Simulation summary

compound  theory  remark  log10 k_fwd (s⁻¹ per site, unit coverages) at 200 °C  log10 k_fwd (s⁻¹ per site, unit coverages) at 300 °C  log10 k_fwd (s⁻¹ per site, unit coverages) at 400 °C
step in which adsorbed H2O and adsorbed F react to give adsorbed HF and adsorbed OH on Mo(111)  harmonic transition-state theory on rev-vdW-DF2  this method missed its lab check on barriers; a lower minimum lies just before the saddle  6.4  7.4  8.1